Calculated properties

compound  functional  remark  static dielectric constant
glassy Ge3SbSe6  r2SCAN meta-GGA  a learned potential made the glass  15.010